DFT-PBEsol predicts that a Be₂SrN₂(1 0 0) slab (space group I4/mcm) (t_film = 11.2 Å) has an electron affinity of 3.1 eV.
hybrid DFT (HSE06) gives a TiRb₂Cl₄Br₂(1 0 1) slab (space group I4/mmm) (t_film = 11.7 Å) an electron affinity of 4.0 eV.
DFT (r2SCAN) gives the (11-20) surface of MgCd4S5 (space group R3m) (8.2 Å film) an electron affinity of 4.0 eV.
DFT (LDA) predicts that a nanosheet of ZnSn₂O₃ (space group Pmn2₁) (2 layers thick) has an electron affinity of 3.5 eV.
DFT (r2SCAN) gives a CdPb₂S₃(0 0 1) slab (space group Cmcm) (t_film = 11.7 Å) an electron affinity of 3.2 eV.
DFT (LDA) predicts that a CuRbO₂(1 0 0) slab (space group Cmcm) (t_film = 7.3 Å) has an electron affinity of 3.7 eV.
mBEEF gives a wolframite-type NbScO₄(0 1 0) slab (space group P2/c) (t_film = 11.3 Å) an electron affinity of 3.4 eV.
DFT (r2SCAN) gives an Al₂GaP₂Sb(0 1 0) slab (space group Cm) (t_film = 4.0 Å) an electron affinity of 3.6 eV.
mBEEF predicts that an Y₂SSe₂(0 1 0) slab (space group Immm) (t_film = 5.6 Å) has an electron affinity of 3.8 eV.
r2SCAN+rVV10 predicts that a neutral vacancy on the Se sublattice (VSe) (next to 2 Sn and 1 Ti) in a sheet of SnTiS₃Se (36-atom host supercell) (remark: doubtful) has an electron affinity of 5.5 eV.
hybrid DFT (HSE06) gives a zircon-type VScO₄(1 1 0) slab (t_film = 9.6 Å) an electron affinity of 4.7 eV.
r2SCAN+D3(BJ)-ATM predicts that the (11-20) surface of KNaPH (space group P3m1) (9.9 Å film) has an electron affinity of 2.0 eV.
hybrid DFT (HSE06) predicts that a HfCuNS(11-20) slab (space group R-3m) (t_film = 5.4 Å) has an electron affinity of 4.1 eV.
hybrid DFT (HSE06) predicts that a (100) film of BeZn2Te3 (about 8 Å thick ({110} on the underlying cubic axes), with O for the outermost Te) has an electron affinity of 4.6 eV.
WC gives the (100) surface of Ag2InGaTe4 (space group I-42m) (9.4 Å film) an electron affinity of 4.0 eV.
hybrid DFT (HSE06) gives a BiIn₃Se(0 1 0) slab (space group P2₁/m) (t_film = 8.9 Å) an electron affinity of 4.0 eV.
N12 gives a PbMgS₂(11-20) slab (space group R-3m) (t_film = 7.8 Å) an electron affinity of 2.7 eV.
rVV10 predicts that a nanosheet of PtSnTiSe₆ (space group P312) (4 layers thick) has an electron affinity of 5.5 eV.
MGGAC predicts that a nanosheet of Sb₄STe₅ has an electron affinity of 4.1 eV.
mTASK predicts that an AlIn₅As₆(10-10) slab (space group P31m) (t_film = 19.1 Å) has an electron affinity of 3.5 eV.
HSE06@PBE predicts that a GaInP₂(11-20) slab (space group P3m1) (t_film = 8.0 Å) has an electron affinity of 3.5 eV.
HISS predicts that an Al₂In₂BAs₅(11-20) slab (space group R3m) (t_film = 6.0 Å) has an electron affinity of 4.4 eV.
SG4 gives a GaZnAsS(11-20) slab (space group R3m) (t_film = 17.6 Å) an electron affinity of 3.8 eV.
DFT-PBEsol predicts that a CuCsS(1 0 0) slab (space group Cmcm) (t_film = 5.3 Å) has an electron affinity of 0.8 eV.